First-principles data

* Sc₃P₂Te in P6₃/mmc: PBEsol+SOC phonon energy below which half of the resistivity at 77 K lies 21 meV
* 2H-silver gallium oxide: r²SCAN static dielectric constant 10.6
* LuAlO₃ (LuAP) in R3̄c: r²SCAN (remark: has imaginary modes) most imaginary phonon frequency -74 cm-1, highest phonon frequency 793 cm-1, highest longitudinal phonon frequency at gamma 793 cm-1
* intermetallic HfTa₂ in P6₃/mmc: PBEsol+SOC plasma energy 2.9 eV, root mean square Fermi speed 0.21 ×10⁶ m/s, coupling weighted logarithmic mean phonon energy 11 meV, coupling weighted root mean square phonon energy 12 meV, lambda times mean square phonon energy 110 meV², phonon energy below which half of lambda lies 12 meV
* Rh₂(SeO₃)₃ in P6₃/m, at 300 K: r²SCAN frequency below which heat is carried in 100 nm grains (50%) 53 cm-1, frequency below which heat is carried in 100 nm grains (90%) 148 cm-1
* AgAsSe₂ in R3̄m: HSE06+SOC undoped Seebeck coefficient with scattering by density of states (300 K) -476 μV/K, undoped Seebeck coefficient with scattering by density of states (600 K) -261 μV/K, undoped Seebeck coefficient with scattering by density of states (900 K) -182 μV/K
* strontium thulium niobium oxide Sr₂TmNbO₆ in Imm2: HSE electronic permittivity 3.96, refractive index 1.99, birefringence 0.006, reflectance below the gap 0.110, electronic polarisability 16.9 Å³ per formula unit
* ordered ZnTe₀.₅S₀.₅ in Cm: r²SCAN largest shear thickness coupling k2 0.0 %, largest clamped film e31f 0.05 C/m², largest harvesting figure 0 GPa
* SrGe2F6 in C2/c: r²SCAN isochoric specific heat at 298 K 0.569 J/(g K)
* ZnSnO₃ (zinc metastannate) in R3̄c, hole-type charge carriers: r2SCAN+SOC Seebeck coefficient at 300 K (doping 1e+18 per cm³) 703 μV/K, Seebeck coefficient at 300 K (doping 1e+19 per cm³) 505 μV/K, Seebeck coefficient at 300 K (doping 1e+20 per cm³) 311 μV/K, Seebeck coefficient at 300 K (doping 1e+21 per cm³) 135 μV/K
* zinc platinum oxide ZnPtO₃ in R3̄, electrons in the conduction band: r2SCAN+SOC Seebeck coefficient at 900 K (doping 1e+18 per cm³) -784 μV/K, Seebeck coefficient at 900 K (doping 1e+19 per cm³) -586 μV/K, Seebeck coefficient at 900 K (doping 1e+20 per cm³) -388 μV/K, Seebeck coefficient at 900 K (doping 1e+21 per cm³) -191 μV/K
* NaEr(SO₄)₂ in P2₁/m, at 300 K: r²SCAN median speed (heat carriers along the worst direction) 1.4 km/s, median lifetime (heat carriers along the worst direction) 11 ps
* La2Te2S in Cmc21, electrons: r2SCAN+SOC Seebeck coefficient at 600 K (doping 1e+18 per cm³) -531 μV/K, Seebeck coefficient at 600 K (doping 1e+19 per cm³) -335 μV/K, Seebeck coefficient at 600 K (doping 1e+20 per cm³) -154 μV/K, Seebeck coefficient at 600 K (doping 1e+21 per cm³) -38 μV/K
* ordered MgTe₀.₅Se₀.₅ in P3m1: r2SCAN and r2SCAN+rVV10 (remark: signs depend on the cell's orientation) Pockels coefficient (r33) -0.96 pm/V, Pockels coefficient (r13) -0.29 pm/V, Pockels coefficient (r22) 0.21 pm/V, Pockels coefficient (r51) -0.16 pm/V
* ordered Ga₀.₈₇₅Al₀.₁₂₅P in F4̄3m: r²SCAN highest mode slope 6.8 cm-1/GPa, highest mode Gruneisen parameter 1.37, least Gruneisen parameter of modes from 50 cm-1 -1.0, bulk modulus 88 GPa
* strontium platinum oxide SrPtO₃ in Cmcm, at 600 K: r²SCAN lattice thermal conductivity within one 100 nm grain (a) 17 W/(m K), lattice thermal conductivity within one 100 nm grain (b) 4.0 W/(m K), lattice thermal conductivity within one 100 nm grain (c) 7.5 W/(m K)
* Rb2KBiF6 in Fm-3m, electrons: r2SCAN+SOC (remark: The electrons are so heavy that they may hop rather than move in bands, which the calculation assumes) highest power factor over relaxation time (300 K) 14 ×10¹⁰ W/(m K² s), highest power factor over relaxation time (600 K) 12 ×10¹⁰ W/(m K² s), highest power factor over relaxation time (900 K) 9.1 ×10¹⁰ W/(m K² s)
* hexagonal lanthana: r²SCAN rms displacement along one axis at 298 K (La) 0.076 Å, rms displacement along one axis at 298 K (O) 0.100 Å
* indium iridium vanadium oxide In₇IrVO₈ in F4̄3m: r2SCAN+U and HSE06 elastic constant (C11) 235 GPa, elastic constant (C12) 81.0 GPa, elastic constant (C44) 36.4 GPa
* orthorhombic antiperovskite Ca₃SiO in Pnma, at 300 K: r²SCAN frequency below which heat is carried (50%) 98 cm-1, frequency below which heat is carried (90%) 282 cm-1
* LiCrP2O7 in P21, at 300 K: r2SCAN+U frequency below which heat is carried (50%) 63 cm-1, frequency below which heat is carried (90%) 156 cm-1
* pretulite (scandium phosphate), at 600 K: r²SCAN lattice thermal conductivity 8.3 W/(m K), isotopically pure lattice thermal conductivity 8.3 W/(m K), lattice thermal conductivity in 100 nm grains 6.9 W/(m K), lattice thermal diffusivity 2.4 mm²/s, isochoric heat capacity 3.40 MJ/(m³ K), heat capacity weighted anharmonic linewidth percent of frequency 2.4
* ordered In₀.₅Al₀.₅As in R3m, electrons in the conduction band: HSE06+SOC Seebeck coefficient at 600 K (doping 1e+18 per cm³) -284 μV/K, Seebeck coefficient at 600 K (doping 1e+19 per cm³) -131 μV/K, Seebeck coefficient at 600 K (doping 1e+20 per cm³) -108 μV/K
* lanthanum silver aluminum sulfide La₂AgAlS₅ in Cmc2₁: HSE electronic permittivity 6.57, refractive index 2.56, birefringence 0.033, reflectance below the gap 0.192, electronic polarisability 30.8 Å³ per formula unit